Computed values

| formula | symmetry | system | method | remark | result |
|---|---|---|---|---|---|
| Bi4CuLu2Mg2Ni (01-18) | R3m | - | r2SCAN | on the second side of (01−18), with the saddle 0.58 eV below the gas | barrier to splitting gaseous H2 in r2SCAN 0 eV |
| Pt2TiZn (112) | I4/mmm | - | r2SCAN | on (112), next to Pt | barrier to splitting gaseous H2 in r2SCAN 0.17 eV; barrier to splitting adsorbed H2 in r2SCAN 0.48 eV; transition-state energy for splitting H2 in r2SCAN 0.17 eV |
| BeBr12Ta2Zr4 (010) | P-1 | - | r2SCAN | on (010), nearest to Br and Ta | barrier to splitting gaseous H2 in r2SCAN 0.84 eV |
| La3Sb2Se3 | P4/nmm | (001) surface | r2SCAN | on (001), next to La and Se | barrier to splitting gaseous H2 in r2SCAN 1.92 eV; barrier to splitting adsorbed H2 in r2SCAN 2.02 eV; transition-state energy for splitting H2 in r2SCAN 1.92 eV; energy of H2's fragments side by side in r2SCAN 1.91 eV |